First-principles data

| compound | symmetry | system | experiment | functional | remark | result |
|---|---|---|---|---|---|---|
| Al2GaSc2N5 | R3m, #160 | point defect Ge_{Al} (site 2 of 2), 1 in 8 | - | DFT-r2SCAN | - | substitution energy E_sub 4.31 eV |
| ordered Mg0.8Zn0.2Y | P4/mmm, #123 | - | - | TM | doubtful: it includes the strain energy of another functional's geometry | E_f -0.16 eV per atom |
| Mg3ZnGa4 | Immm | (100) surface, 6.0 Å film | - | r²SCAN+SOC | - | electron work function 3.38 eV |
| AlPdTi | P63/mmc, #194 | - | - | DFT-r2SCAN | - | lattice parameter a 4.453 Å; length of lattice vector c 5.313 Å; density 6.596 g/cm^3; mean nearest-neighbour distance 2.600 Å; shortest interatomic distance 2.571 Å |
| V8Co | I4/mmm | - | - | DFT-HSE06 | - | theoretical bandgap 0.00 eV |
| Sn4ZrS10 | C2/m, #12 | sheet, 2 layers | - | HISS | - | electron affinity χ 5.53 eV |
| Pt2Te | P63/mmc | - | - | mBEEF | - | density of states N(E) averaged over approximately E_F ± 0.2 eV 0.464 states/eV per atom |
| NiAs-type BaO | P63/mmc, #194 | (10-10) slab, 16.2 Å film | - | DFT-PBEsol | - | surface energy σ 0.65 J/m² |
| Zr3C2 | R-3m | (11-20) surface, 9.9 Å film | - | DFT-r2SCAN | - | mean nearest-neighbour distance 2.211 Å; film thickness t from the outermost nuclear positions 8.200 Å; shortest interatomic distance 2.095 Å |
| Ge5Si2 | Imma, #74 | point defect V_{Ge}^{0} (site 1 of 3), 28-atom cell | - | WC | doubtful | theoretical occupied-unoccupied gap 0.000 eV |
| ordered AgCl0.5Br0.5 | Fmm2, #42 | - | - | PET-MAD-S 1.6 (machine-learned potential) | - | E_f -0.54 eV per atom |
| ZnZrHfMg | P4mm, #99 | (1 1 0) slab, 6.5 Å film | - | DFT-r2SCAN | - | density of states N(E) averaged over approximately E_F ± 0.2 eV 1.000 states/eV per atom |
| AlV2Ti3 | Cmmm, #65 | - | - | DFT-PBEsol | - | E_f -0.08 eV per atom |
| Sc2ZrN3 | Immm | - | - | DFT-PBEsol | without LO-TO splitting | ω_max(Γ) 556 1/cm |
| SnNi5Se2 | I4/mmm, #139 | sheet, 2 layers | - | DFT (LDA) | - | electron work function 4.88 eV |
| Ni7Pt5 | C2/m, #12 | - | - | DFT-r2SCAN | - | density of states N(E) averaged over approximately E_F ± 0.4 eV 0.976 states/eV per atom; spin polarization near the Fermi level -59.30 %; G_Hill 90.69 GPa; Young's modulus (Voigt–Reuss–Hill average) 239.4 GPa; maximum spin magnetic moment on a single atom 0.999 μ_B; Poisson's ratio from the Hill-averaged bulk and shear moduli 0.320 |
| RuCs4O4 | C2/m, #12 | (0 1 0) slab, 6.6 Å film | - | r²SCAN+rVV10 | doubtful: it includes the strain energy of another functional's geometry | surface energy σ 0.46 J/m² |
| PdYBC | P4/nmm, #129 | point defect Pd_{Y}^{0}, 32-atom cell | - | r²SCAN+rVV10 | - | density of states N(E) averaged over approximately E_F ± 0.4 eV 0.218 states/eV per atom |
| rhombohedral Bi2Te3 | R-3m | - | band gap = 0.13 eV (tetradymite-type, 300 K) | r²SCAN+D3(BJ) | - | theoretical largest E_g near the Fermi energy 0.739 eV; theoretical occupied-unoccupied gap 0.739 eV |
| NiRh3Ca2 | R-3m, #166 | point defect Mn_{Ni}, 1 in 4 | - | DFT-PBEsol | - | density of states N(E) averaged over approximately E_F ± 0.4 eV 0.932 states/eV per atom; spin polarization near the Fermi level 1.10 %; total spin magnetic moment of the cell 2.869 μ_B; maximum spin magnetic moment on a single atom 3.091 μ_B |
| TiTa2Fe3 | P4/mmm | neutral Fe vacancy (14-fold site), 24-atom cell | - | PBEsol+DMFT | - | largest persistent d-electron local moment in the paramagnet 0.926 μ_B; largest instantaneous d-shell moment m_inst 1.871 μ_B |
| Cr2Hf4CN5 | P-3m1, #164 | point defect C_{i}^{0}, 48-atom cell | - | DFT-PBEsol | - | density of states N(E) averaged over approximately E_F ± 0.4 eV 0.338 states/eV per atom; spin polarization near the Fermi level -6.29 %; maximum spin magnetic moment on a single atom 2.095 μ_B |
| RhTa2Zr2 | I4/mmm, #139 | (1 1 0) slab, 7.0 Å film | - | BEEF-vdW | - | electron work function 4.35 eV |
| CdMg2N2 | I4/mmm, #139 | (1 1 0) slab, 4.4 Å film | - | DFT-r2SCAN | - | ionization potential (IP) 4.32 eV |
| Ca2SrTe3 | Immm, #71 | (0 0 1) slab, 20.4 Å film | - | DFT-HSE06 | - | surface energy σ 0.68 J/m² |
| Ag8Au | I4/mmm, #139 | (1 0 0) slab, 17.2 Å film | - | vdW-DF | - | density of states N(E) averaged over approximately E_F ± 0.2 eV 0.320 states/eV per atom |
| In2Cs4S5 | P-1, #2 | point defect Tl_{Cs} (4-fold site), 1 in 16 | - | LC-ωPBE+SOC | doubtful: the k-points may have missed a band edge, or a crossing of bands | theoretical largest E_g near the Fermi energy 8.146 eV; theoretical occupied-unoccupied gap 8.146 eV |
| ZnIr3W2 | P4/mmm, #123 | point defect Ga_{Zn}, 1 in 4 | - | DFT-PBEsol | - | substitution energy E_sub -0.50 eV |
| InAgBaP2 | C2/m, #12 | - | - | PET-OMat-S (machine-learned potential) | - | atomic volume 27.1 Å³ per atom |
| BiInAg | F-43m, #216 | (1 1 0) slab, 12.0 Å film | - | HSE03 | doubtful: it includes the strain energy of another functional's geometry | surface energy σ 0.40 J/m² |
| AlRhRuSi | F-43m, #216 | point defect V_{Al}^{0}, 32-atom cell, from the pure elements | - | mBEEF | doubtful: it includes the strain energy of another functional's geometry | formation energy E_f 1.04 eV |
| Zn2Sr2Sb2O | P63/mmc, #194 | point defect In_{Zn}, 1 in 12 | - | PET-OMat-S (machine-learned potential) | - | substitution energy E_sub 0.74 eV |